Calculated properties

NiPtAg2 in P4mm
functional: r2SCAN
Ni 3d orbital occupancy per atom: 8.8
mean energy of the filled nickel 3d states measured from the Fermi level: -1.88 eV
Pt 5d orbital occupancy per atom: 9.1
mean energy of the filled platinum 5d states measured from the Fermi level: -3.25 eV
Ag 4d orbital occupancy per atom: 9.9
mean energy of the filled silver 4d states measured from the Fermi level: -4.73 eV

monoclinic HfZrTiNi4As4 in #6
functional: r2SCAN
Hf 5d orbital occupancy per atom: 3.2
mean energy of the filled hafnium 5d states measured from the Fermi level: -3.40 eV
Zr 4d orbital occupancy per atom: 3.2
mean energy of the filled zirconium 4d states measured from the Fermi level: -3.12 eV
Ti 3d orbital occupancy per atom: 3.0
mean energy of the filled titanium 3d states measured from the Fermi level: -2.29 eV

monoclinic Sr3Co2WO9 in #12
functional: r2SCAN+U
Co 3d orbital occupancy per atom: 6.8
centre of gravity of the occupied Co 3d states with respect to the top of the valence band: -4.79 eV
W 5d orbital occupancy per atom: 3.0
centre of gravity of the occupied W 5d states with respect to the top of the valence band: -4.97 eV
O 2p orbital occupancy per atom: 5.1
centre of gravity of the occupied O 2p states with respect to the top of the valence band: -2.72 eV

monoclinic Li4MnFeO6 in #5
functional: r2SCAN+U
Mn 3d orbital occupancy per atom: 4.8
centre of gravity of the occupied Mn 3d states with respect to the top of the valence band: -4.24 eV
Fe 3d orbital occupancy per atom: 5.6
centre of gravity of the occupied Fe 3d states with respect to the top of the valence band: -5.97 eV
O 2p orbital occupancy per atom: 5.1
centre of gravity of the occupied O 2p states with respect to the top of the valence band: -3.03 eV